Calculated properties

ωB97M-V/C-PCM//B3LYP-D4 run on the aqueous oxidation of the Si-Ge bond of SiH(GeH3)2-GeH3 (a cluster model of SiGe) by H2O2 with NH3, 3 further explicit waters, etchant at 1 mol/L, its parts already together, multistep oxidation (remark: this method missed its lab check; the change with temperature is unreliable; ωB97M-V's barriers for Ge and SiGe are far above those from measured etch rates) finished: base-10 logarithm of the per-bond Eyring rate in s⁻¹ at 80 °C and a pre-associated etchant concentration of 1 mol L⁻¹ = -0.8
LC-ωPBE-D3(BJ)/SMD//B3LYP-D4 run on hydrolysis of the Hf–O bond in the HfO2 cluster model Hf(OH)3-OHf(OH)3 by H2O in aqueous solution, hydrolysis, 1 extra explicit water, pure water (remark: this method missed its lab check; the change with temperature is unreliable; the metal has fewer neighbors than in many solids, so may react far more easily than its film; the metal may hold too few waters; ωB97M-V's barriers on metals are below measured ones; forms with a further bridge, which can be much lower, were left out) finished: log10 of the pseudo-first-order Eyring rate constant per bond in s⁻¹ at 80 °C in pure water = 6.0, log10 of the pseudo-first-order Eyring rate constant per bond in s⁻¹ at 160 °C in pure water = 7.3
ωB97M-V/C-PCM//B3LYP-D4 run on aqueous-phase reaction of OH⁻ with Ge(OH)F2-GeH3 (Ge cluster model) that breaks the Ge-Ge bond, 1 M etchant, 3 more waters treated explicitly, associative channel (remark: this method missed its lab check; the change with temperature is unreliable; ωB97M-V's barriers for Ge and SiGe are far above those from measured etch rates) finished: base-10 logarithm of the per-bond Eyring rate in s⁻¹ at 80 °C and an etchant concentration of 1 mol L⁻¹ = -5.4
r2SCAN-D4/SMD//B3LYP-D4 run on aqueous cleavage of the Si-O bond of Si(NH2)3-OSiH3 (a cluster model of silicon oxynitride) by HO2⁻ (keeping its O-O bond), 1 M etchant, 3 more waters treated explicitly, associative channel (remark: this method missed its lab check; the change with temperature is unreliable; probably overstates the barrier, as another protonated group would leave first) finished: base-10 logarithm of the per-bond Eyring rate in s⁻¹ at 80 °C and an etchant concentration of 1 mol L⁻¹ = 2.7
r2SCAN-D4/SMD//B3LYP-D4 run on the aqueous cleavage of the Ge-O bond of Ge(OGeH3)2(OH)-OGeH3 (a cluster model of GeO2) by acid hydrolysis with H3O⁺, 3 further explicit waters, etchant at 1 mol/L, associative path (remark: this method missed its lab check; the change with temperature is unreliable; probably too high, as the hydronium must stay beside the bond) finished: base-10 logarithm of the per-bond Eyring rate in s⁻¹ at 80 °C and an etchant concentration of 1 mol L⁻¹ = 5.2, base-10 logarithm of the per-bond Eyring rate in s⁻¹ at 160 °C and an etchant concentration of 1 mol L⁻¹ = 4.6
LC-ωPBE-D3(BJ)/SMD//B3LYP-D4 run on the aqueous cleavage of the Si-C bond of Si(OH)3-CF3 (a cluster model of a low-k film, as made or after a plasma) by HF2⁻, 3 further explicit waters, etchant at 1 mol/L, associative path (remark: this method missed its lab check; the change with temperature is unreliable) finished: base-10 logarithm of the per-bond Eyring rate in s⁻¹ at 80 °C and an etchant concentration of 1 mol L⁻¹ = 0.9
r2SCAN-D4/SMD//B3LYP-D4 run on hydrolysis of Si-O in the SiF2-O linkage of the SiF2O(SiH2O) ring (cluster model of strained SiO2) by water with H3PO4 assisting, in aqueous solution, 1 M etchant, 3 more waters treated explicitly, associative channel (remark: this method missed its lab check; the change with temperature is unreliable; rough, as its top isn't a saddle) finished: base-10 logarithm of the per-bond Eyring rate in s⁻¹ at 80 °C and an etchant concentration of 1 mol L⁻¹ = 7.7, base-10 logarithm of the per-bond Eyring rate in s⁻¹ at 160 °C and an etchant concentration of 1 mol L⁻¹ = 7.1
LC-ωPBE-D3(BJ)/SMD//B3LYP-D4 run on aqueous Si(OSiH3)2(OH)-OH + H2PO4⁻ reaction (Si–O cleavage, SiO2 cluster model), 1 M etchant, 3 more waters treated explicitly, associative channel (remark: this method missed its lab check; the change with temperature is unreliable) finished: base-10 logarithm of the per-bond Eyring rate in s⁻¹ at 80 °C and an etchant concentration of 1 mol L⁻¹ = 4.7, base-10 logarithm of the per-bond Eyring rate in s⁻¹ at 160 °C and an etchant concentration of 1 mol L⁻¹ = 4.3
r2SCAN-D4/SMD//B3LYP-D4 run on wet-etch step hydrolysing the Si-H bond of SiH(GeH3)2-H (SiGe cluster model) with acid H3O⁺ in water, extra explicit H2O: 3, etchant: 1 mol/L, pathway: direct, no adduct (remark: this method missed its lab check; the change with temperature is unreliable; probably too high, as the hydronium must stay beside the bond) finished: base-10 logarithm of the per-bond Eyring rate in s⁻¹ at 80 °C and an etchant concentration of 1 mol L⁻¹ = -7.0, base-10 logarithm of the per-bond Eyring rate in s⁻¹ at 160 °C and an etchant concentration of 1 mol L⁻¹ = -5.0
ωB97M-V/C-PCM//B3LYP-D4 run on aqueous Si-F bond hydrolysis in the halogen-etched Si model cluster Si(SiH3)3-F, in neat water with 2 additional explicit waters, associative route (remark: this method missed its lab check; the change with temperature is unreliable) finished: log10 of the pseudo-first-order Eyring rate constant per bond in s⁻¹ at 80 °C in pure water = -2.1, log10 of the pseudo-first-order Eyring rate constant per bond in s⁻¹ at 160 °C in pure water = -1.1
r2SCAN-D4/SMD//B3LYP-D4 run on aqueous-phase hydrolysis of the Ge-O linkage by H3O⁺ in the Ge(SiH3)3-OH cluster representing SiGe, 1 M etchant, 3 more waters treated explicitly, associative channel (remark: this method missed its lab check; the change with temperature is unreliable) finished: base-10 logarithm of the per-bond Eyring rate in s⁻¹ at 80 °C and an etchant concentration of 1 mol L⁻¹ = 6.2, base-10 logarithm of the per-bond Eyring rate in s⁻¹ at 160 °C and an etchant concentration of 1 mol L⁻¹ = 5.7
DLPNO-CCSD(T)/CBS//B3LYP-D4 plus ωB97M-V/SMD solvation run on the aqueous cleavage of the Si-H bond of SiH2(SiH3)-H (a cluster model of silicon) by NH2O⁻, 3 further explicit waters, etchant at 1 mol/L, associative path (remark: this method missed its lab check; the change with temperature is unreliable) finished: base-10 logarithm of the per-bond Eyring rate in s⁻¹ at 80 °C and an etchant concentration of 1 mol L⁻¹ = -0.1
LC-ωPBE-D3(BJ)/SMD//B3LYP-D4 run on the aqueous cleavage of the Si-C bond of Si(OSiH3)2(OH)-CH3 (a cluster model of a low-k organosilicate) by OH⁻ with N(CH3)4⁺, 3 further explicit waters, etchant at 1 mol/L, its parts already together, associative path (remark: this method missed its lab check; the change with temperature is unreliable; B3LYP-D4 and ωB97M-V disagree, so the saddle may be misplaced) finished: base-10 logarithm of the per-bond Eyring rate in s⁻¹ at 80 °C and a pre-associated etchant concentration of 1 mol L⁻¹ = -10.1
LC-ωPBE-D3(BJ)/SMD//B3LYP-D4 run on wet-etch step in which H3PO4 in water breaks the Si-O bond of the SiO2 cluster model Si(OH)F2-OSiH3, 1 M etchant, 4 more waters treated explicitly, associative channel (remark: this method missed its lab check; the change with temperature is unreliable) finished: base-10 logarithm of the per-bond Eyring rate in s⁻¹ at 80 °C and an etchant concentration of 1 mol L⁻¹ = 3.7, base-10 logarithm of the per-bond Eyring rate in s⁻¹ at 160 °C and an etchant concentration of 1 mol L⁻¹ = 3.6
ωB97M-V/C-PCM//B3LYP-D4 run on aqueous cleavage of the Si-O bond of Si(OH)3-OAs(OH)2 (a cluster model of arsenic-doped oxide) by HF with HCl, explicit solvation by 3 extra waters, 1 molar etchant in preassociated form, associative channel (remark: this method missed its lab check; the change with temperature is unreliable) finished: base-10 logarithm of the per-bond Eyring rate in s⁻¹ at 80 °C and a pre-associated etchant concentration of 1 mol L⁻¹ = 5.4
r2SCAN-D4/SMD//B3LYP-D4 run on aqueous oxidation of the Si-B bond of SiH2(OH)-BH3⁻ (a cluster model of boron-doped silicon) by ClO⁻, 3 additional explicit water molecules, 1 M etchant, single-step oxidation (remark: this method missed its lab check; the change with temperature is unreliable; continuum solvation is poor at so high a charge; only the oxidant's O transfer was searched, and its Cl transfer may be much faster) finished: base-10 logarithm of the per-bond Eyring rate in s⁻¹ at 80 °C and an etchant concentration of 1 mol L⁻¹ = 3.7